Calculated properties

Ca4Mg5Y in P4/mmm by DFT (r2SCAN) => minimum yttrium–magnesium bond distance d_min 3.32 angstrom, minimum calcium–magnesium bond distance d_min 3.43 angstrom
Ba6PtSr2 in Fm-3m by DFT (r2SCAN) => minimum barium–platinum bond distance d_min 3.12 angstrom, minimum barium–strontium bond distance d_min 4.53 angstrom
C8H7Cl2N3S in P-1 by r²SCAN+rVV10 => minimum hydrogen–nitrogen bond distance d_min 1.01 angstrom, minimum carbon–hydrogen bond distance d_min 1.08 angstrom, minimum carbon–nitrogen bond distance d_min 1.29 angstrom, closest C–C contact distance 1.38 angstrom, minimum carbon–sulfur bond distance d_min 1.69 angstrom, minimum carbon–chlorine bond distance d_min 1.73 angstrom
C14H16O2 in P2_1 by r²SCAN+rVV10 => minimum carbon–hydrogen bond distance d_min 1.08 angstrom, minimum carbon–oxygen bond distance d_min 1.22 angstrom, closest C–C contact distance 1.39 angstrom
BaVOF5 in Pbcm by DFT (r2SCAN) => minimum vanadium–oxygen bond distance d_min 1.57 angstrom, minimum vanadium–fluorine bond distance d_min 1.84 angstrom, minimum barium–fluorine bond distance d_min 2.56 angstrom
Ca3P6Si4 in P2_1/m by DFT (r2SCAN) => minimum silicon–phosphorus bond distance d_min 2.22 angstrom, minimum calcium–phosphorus bond distance d_min 2.85 angstrom
LaCuAl2Si in I4mm by DFT (r2SCAN) => minimum copper–silicon bond distance d_min 2.37 angstrom, minimum copper–aluminum bond distance d_min 2.46 angstrom, minimum lanthanum–silicon bond distance d_min 3.14 angstrom
KNa2RhF8 in P2/m by DFT (r2SCAN) => minimum rhodium–fluorine bond distance d_min 1.89 angstrom, minimum sodium–fluorine bond distance d_min 2.26 angstrom, minimum potassium–fluorine bond distance d_min 2.63 angstrom
AgCl4KMg in P2_1/m by r²SCAN+rVV10 => minimum magnesium–chlorine bond distance d_min 2.31 angstrom, minimum silver–chlorine bond distance d_min 2.59 angstrom, minimum potassium–chlorine bond distance d_min 3.05 angstrom
CoGe2IrLi2Ti2 in P-4m2 by DFT (r2SCAN) => minimum cobalt–germanium bond distance d_min 2.52 angstrom, minimum lithium–germanium bond distance d_min 2.52 angstrom, minimum lithium–titanium bond distance d_min 2.53 angstrom, minimum titanium–iridium bond distance d_min 2.60 angstrom
C32H28Co3N6O10 in P-1 by r²SCAN+rVV10 => minimum hydrogen–oxygen bond distance d_min 0.97 angstrom, minimum nitrogen–hydrogen bond distance d_min 1.03 angstrom, minimum hydrogen–carbon bond distance d_min 1.08 angstrom, minimum carbon–oxygen bond distance d_min 1.24 angstrom, minimum nitrogen–carbon bond distance d_min 1.33 angstrom, closest C–C contact distance 1.38 angstrom
KLi3Ni4F12 in Im-3 by r²SCAN+U => minimum lithium–fluorine bond distance d_min 1.96 angstrom, minimum nickel–fluorine bond distance d_min 2.01 angstrom, minimum potassium–fluorine bond distance d_min 2.72 angstrom
KLa5Te8 in I-4 by r²SCAN+rVV10 => minimum lanthanum–tellurium bond distance d_min 3.23 angstrom, minimum potassium–tellurium bond distance d_min 3.36 angstrom
CeNp5P6 in C2/m by DFT (r2SCAN) => minimum neptunium–phosphorus bond distance d_min 2.87 angstrom, minimum cerium–phosphorus bond distance d_min 2.93 angstrom
Al3CuNi2Y3 in P-62m by DFT (r2SCAN) => minimum copper–aluminum bond distance d_min 2.57 angstrom, minimum nickel–aluminum bond distance d_min 2.71 angstrom, minimum yttrium–nickel bond distance d_min 2.87 angstrom
Au7Bi2 in R-3m by DFT (r2SCAN) => closest Au–Au contact distance 2.78 angstrom, minimum gold–bismuth bond distance d_min 3.18 angstrom
CuHg2O6Pt2 in C2/m by DFT (r2SCAN) => minimum copper–oxygen bond distance d_min 2.01 angstrom, minimum platinum–oxygen bond distance d_min 2.02 angstrom, minimum mercury–oxygen bond distance d_min 2.67 angstrom
Co5Cu in Amm2 by DFT (r2SCAN) => closest Co–Co contact distance 2.44 angstrom, closest Cu–Cu contact distance 2.48 angstrom
Ti4MoCu in P4/mmm by DFT (r2SCAN) => minimum titanium–copper bond distance d_min 2.69 angstrom, minimum titanium–molybdenum bond distance d_min 2.69 angstrom
Cs2BeO2 in P21/c by DFT (r2SCAN) => minimum beryllium–oxygen bond distance d_min 1.50 angstrom, minimum cesium–oxygen bond distance d_min 2.89 angstrom
CdLaTl in P6_3/mmc by DFT (r2SCAN) => minimum cadmium–thallium bond distance d_min 2.89 angstrom, minimum lanthanum–cadmium bond distance d_min 3.49 angstrom
NbS8W3 in Pmm2 by r²SCAN+rVV10 => minimum tungsten–sulfur bond distance d_min 2.40 angstrom, minimum niobium–sulfur bond distance d_min 2.44 angstrom
MnNi14Ir in Amm2 by DFT (r2SCAN) => closest Ni–Ni contact distance 2.45 angstrom, minimum manganese–nickel bond distance d_min 2.49 angstrom, minimum nickel–iridium bond distance d_min 2.49 angstrom
MgNbSc2 in P4/mmm by DFT (r2SCAN) => closest Mg–Mg contact distance 3.04 angstrom, closest Nb–Nb contact distance 3.04 angstrom, closest Sc–Sc contact distance 3.04 angstrom